Relaxed structures from a DFT study of the reaction Si3H8* → SiH3SiH2* + SiH3* on Ni-terminated δ-Ni2Si(100) (axes b < a < c) precovered with 2.9 PF3 per nm²

They can include metastable forms and reference structures, such as a clean host or a free molecule. Learned potentials proposed many of the starting structures, and made any amorphous part.

A slab (F9Ni48P3Si24), relaxed in rev-vdW-DF2 with the first 32 atoms held:
84
Lattice="10.2355 0 0 -0.551 10.2207 0 0 0 22.5" pbc="T T F"
Ni 0.311 1.679 6
Ni 7.85 4.234 6
Ni 5.154 6.789 6
Ni 2.457 9.344 6
Ni 4.737 0.949 6.646
Ni 2.041 3.504 6.646
Ni 9.58 6.059 6.646
Ni 6.883 8.614 6.646
Si 9.008 0.055 6.872
Si 6.311 2.61 6.872
Si 3.615 5.165 6.872
Si 0.918 7.72 6.872
Si 2.542 1.332 7.232
Si -0.155 3.887 7.232
Si 7.384 6.443 7.232
Si 4.687 8.998 7.232
Ni 8.507 2.226 7.459
Ni 5.81 4.782 7.459
Ni 3.114 7.337 7.459
Ni 0.417 9.892 7.459
Ni 6.777 0.401 8.104
Ni 4.081 2.956 8.104
Ni 1.384 5.511 8.104
Ni 8.923 8.067 8.104
Ni 0.762 2.154 8.508
Ni 8.3 4.709 8.508
Ni 5.604 7.264 8.508
Ni 2.907 9.819 8.508
Ni 9.268 0.329 9.154
Ni 6.571 2.884 9.154
Ni 3.874 5.439 9.154
Ni 1.178 7.994 9.154
Si 4.999 1.22 9.34
Si 2.305 3.775 9.324
Si 9.85 6.336 9.314
Si 7.139 8.901 9.316
Si 0.654 10.144 9.719
Si 8.734 2.458 9.795
Si 6.049 5.03 9.785
Si 3.321 7.575 9.807
Ni 2.78 1.575 9.911
Ni 0.075 4.123 9.909
Ni 7.649 6.722 9.891
Ni 4.907 9.236 9.92
Ni 7.17 0.855 10.535
Ni 4.513 3.385 10.528
Ni 1.796 5.915 10.571
Ni 9.425 8.608 10.712
Ni 0.34 1.605 11.066
Ni 7.895 4.277 11.052
Ni 5.185 6.823 11.051
Ni 2.35 9.366 11.09
Ni 1.986 3.45 11.536
Ni 9.582 6.048 11.527
Ni 6.865 8.592 11.527
Ni 4.702 0.884 11.565
Si 2.519 1.287 12.209
Ni 8.473 2.197 12.22
Si -0.176 3.868 12.233
Ni 5.777 4.734 12.227
Si 3.54 5.077 12.168
Si 7.356 6.402 12.158
Ni 3.08 7.302 12.228
Si 8.388 10.198 12.218
Si 6.229 2.512 12.277
Si 0.835 7.665 12.27
Si 4.66 8.96 12.25
Ni 0.387 9.902 12.711
Ni 6.741 0.338 12.888
Ni 4.027 2.902 12.858
Ni 1.359 5.468 12.966
Ni 8.815 7.957 13.032
P 1.03 0.241 14.72
P 1.601 5.313 15.024
P 8.337 7.519 15.015
F 1.39 1.73 15.125
F 7.799 6.069 15.349
F 9.978 0.138 15.633
F 2.722 4.338 15.566
F 7.179 8.338 15.71
F 1.5 9.722 15.664
F 0.416 4.81 15.938
F 2.007 6.588 15.858
F 9.408 7.6 16.174
